First-principles data

ordered Hf0.2Zr0.8 [Immm], +2% biaxial strain in the (010) plane, other dimensions held | HSE06 | theoretical band-gap energy 0.00 eV